Computed values

formula & symmetry & case & theory & remark & electronic density of states near the Fermi level (within about 0.2 eV) [states/eV per atom] & spin polarization near the Fermi level [%] \\
\hline
EuCd2Sb2 & P-3m1 & at 6 GPa & PBEsol+U & doubtful & 0.046 & 57.93 \\